| compound | system | theory | remark | result |
|---|---|---|---|---|
| α-cristobalite SiO₂(101) with 4.9 Q3 silanols (single Si-OH) per nm² | reaction O-SiMe2(NMe2)* + H2O → O-SiMe(NMe2)(OH)* + CH4 (co-reactant's ligand exchange; following O-H* + SiMe2(NMe2)2 → O-SiMe2(NMe2)* + HNMe2; the grafted Si is bonded to one O of the surface), 1.63 nm² cell | transition-state theory on r²SCAN+rVV10 | this method missed its lab check on barriers; a higher saddle may lie on the way | base-10 logarithm of the rate constant (s⁻¹) at 300 °C, with the adsorbed state as the initial state -7.3; base-10 logarithm of the rate constant (s⁻¹) at 400 °C, with the adsorbed state as the initial state -4.3 |
| otherwise H-terminated Si(001)-(2×1) | reaction SiH3* + H* → SiH2* + H2(g) (elimination from an adsorbed fragment; the group's H leaves with the other site's H) at the two atoms of one dimer (Si-SiH3 and Si-H), 2.36 nm² cell | transition-state theory on HSE06-D3(BJ)//r²SCAN+rVV10 | not checked against measurements | log10 of k in 1/s for the activated step at a temperature of 400 °C -5.5; log10 of k in 1/s for the activated step at a temperature of 600 °C -0.9; log10 of k in 1/s for the activated step at a temperature of 800 °C 2.1; log10 of k in 1/s for the activated step at a temperature of 1000 °C 4.1 |
| H-covered Si(110) surface, apart from the reacting sites | reaction SiH2Cl2(g) → SiH2Cl* + Cl* (dissociative adsorption; SiH2Cl goes to the Ge atom and Cl to the Si atom) at two bonded surface atoms (bare Si and bare Ge), 1.25 nm² cell | transition-state theory on HSE06-D3(BJ)//r²SCAN+rVV10 with a ωB97M-V cluster correction | r2SCAN+rVV10 missed its lab check on barriers | base-10 logarithm of the rate constant (s⁻¹) at 800 °C, with the adsorbed state as the initial state 10.4; base-10 logarithm of the rate constant (s⁻¹) at 1000 °C, with the adsorbed state as the initial state 10.6 |
| β-Si₃N₄(0001) terminated with 6.0 NH₂ and 6.0 NH groups per nm² | reaction N-SiH2Cl* + NH3 → N-SiH2(NH2)* + HCl (co-reactant's ligand exchange; following N-H* + SiH2Cl2 → N-SiH2Cl* + HCl; the grafted Si is bonded to one NH of the surface), 1.50 nm² cell | transition-state theory on ωB97M-V//r²SCAN+rVV10 with a CCSD(T) cluster correction | r2SCAN+rVV10 missed its lab check on barriers; the products lie above the transition state | base-10 logarithm of the rate constant (s⁻¹) at 300 °C, with the adsorbed state as the initial state 7.0; base-10 logarithm of the rate constant (s⁻¹) at 400 °C, with the adsorbed state as the initial state 7.7 |
| bare a-Al₂O₃ slab | ligand transfer O* + NbF5 → O-NbF4* + F*, which hands F to a top Al atom (originally bonded to 3 O), 1.11 nm² cell | transition-state theory on r²SCAN+rVV10 | not checked against measurements; a higher saddle may lie on the way; a ligand has nearly transferred in the adsorbed state; one patch of a glass that a learned potential made; other bonds change too | base-10 logarithm of the forward rate constant in s⁻¹ at 150 °C, with the adsorbed state as the initial state 7.8; base-10 logarithm of the forward rate constant in s⁻¹ at 250 °C, with the adsorbed state as the initial state 9.0; base-10 logarithm of the forward rate constant in s⁻¹ at 350 °C, with the adsorbed state as the initial state 9.7 |
| Ru(0001) with 1.0×10¹⁴ Cl/cm² on its terrace | etch step *RuO + *Cl → RuOCl(g) (the Ru is an adatom, and takes Cl from the terrace), 1.01 nm² cell | transition-state theory on RPBE//r²SCAN+rVV10 | not checked against measurements; a higher saddle may lie on the way; the products lie above the transition state | log10 of the rate constant of the barrier-crossing step at 25 °C, with k in s⁻¹ 5.9; log10 of the rate constant of the barrier-crossing step at 250 °C, with k in s⁻¹ 9.0; log10 of the rate constant of the barrier-crossing step at 600 °C, with k in s⁻¹ 10.6 |